Calculated properties

crystal & theory & remark & result \\
\hline
O$_{2}$ on the oxygen-precovered (111) surface of platinum (1/4 monolayer, +2% strain) & r2SCAN (VASP) & - & O2 dissociation barrier 0.14 eV; O2 dissociative adsorption energy -1.69 eV; work function before O2 arrives 5.89 eV \\
O* on the Co monolayer of Co/Ni/Cu(111) with +3% applied strain & the mean of r2SCAN and BEEF-vdW & - & O adsorption energy at 1/4 ML -2.89 eV; energy of swapping the top two layers under oxygen 0.20 eV/atom \\
Si hopping along Si¹⁺-O-Si⁴⁺ at a Si(110)/SiO2 interface, model A (across 28: Si-O-Si 150°) at +1.7% strain & HSE06 (VASP, on a learned potential's structure, cutoff ev: 600, fock grid: Normal, mesh: 3) & - & energy change in the hop 1.14 eV \\
(20-21) grain boundary in ruthenium doped substitutionally with oxygen at the site of small local atomic volume & r²SCAN & - & segregation energy per defect -0.94 eV; boundary energy 0.38 J/m²; excess volume 0.539 Å \\
oxygen on a monolayer of Re on Ir(111) & the mean of r2SCAN and BEEF-vdW & - & O adsorption energy from 1/2 to 1 ML -2.98 eV; energy of swapping the top two layers under oxygen 0.35 eV/atom \\
Cu Σ3(112) with S_i at GB site 1 and S_Cu at the tight GB site & r²SCAN & - & segregation energy per defect -0.37 eV; excess volume 2.27 Å \\
atomic oxygen on the Pd monolayer supported on Rh/Ru(0001) & BEEF-vdW (VASP, free layers: 2, k points: 12, layers: 4) & - & O adsorption energy at 1/4 ML -0.67 eV; change in work function at 1/4 ML 0.83 eV \\
O-doped Cu Σ27(115) grain boundary (interstitial site 1) & HSE06 (our DFT code, on a learned potential's structure, mesh ang: 32) & - & segregation energy per defect -0.83 eV \\
oxygen adlayer on a Nb(110) slab strained by -2% & the mean of r2SCAN and BEEF-vdW & - & O adsorption energy at 1/4 ML -4.65 eV; change in work function at 1/4 ML -0.02 eV; energy of swapping the top two layers under oxygen 0.00 eV/atom \\
B for Si in plane 3 (site 2, with 2 Ge and 2 Si as neighbours) at a contact of amorphous Ti0.62(Si,Ge)0.38 on Si0.5Ge0.5, sample 1 & r2SCAN (VASP, unrelaxed) & - & segregation energy from the bulk -0.17 eV; shift of the electron barrier 0.450 eV \\
O on Ir/Rh/Ir(111) (ε = +5%) & the mean of r2SCAN and BEEF-vdW & - & O adsorption energy at 1/4 ML -2.28 eV; O adsorption energy from 1/4 to 1/2 ML -1.46 eV; energy of swapping the top two layers under oxygen -0.18 eV/atom \\
C jump from O to NH (replacing O) across Hf (replacing Si⁴⁺) in Si(110)/SiO$_{2}$ interface model A (site 7, Si-O-Si bond angles of 128° and 145°) & PET-MAD (a learned potential) & - & energy change in the hop -1.80 eV \\
the insertion of B(OH) into H3Si-SiH2F & ωB97M-V (PySCF) & - & reaction energy -176.84 kJ/mol \\
oxygen on a monolayer of Pd on Rh(111) at -1% strain & the mean of r2SCAN and BEEF-vdW & - & O adsorption energy at 1/4 ML -0.93 eV; energy of swapping the top two layers under oxygen -0.17 eV/atom \\
oxygen on Cu(111), after 1000 L of O2 at 250 K & kinetic Monte Carlo on the mean of r2SCAN and BEEF-vdW & a bulk oxide is more stable; a saddle wasn't confirmed & oxygen coverage 0.25 ML \\
Σ13(510) boundary in molybdenum with carbon occupying interstice 1 and oxygen replacing the host atom at the loose site & PET-MAD (a learned potential) & - & segregation energy per defect -1.46 eV; boundary energy -0.16 J/m²; excess volume 1.44 Å \\